With ωB97M-V/SMD//B3LYP-D4, we obtain for the first transition state in the aqueous cleavage of the Nb-N bond of NbO(OH)2-NHNbO(OH)2 (a cluster model of the oxidised surface of a nitride of Nb) by HF2⁻ (3 further explicit waters, etchant at 1 mol/L, a path on which the metal first binds the new group; at this point: Nb-F forms) a Nb-F Wiberg bond order (forming bond) of 0.07.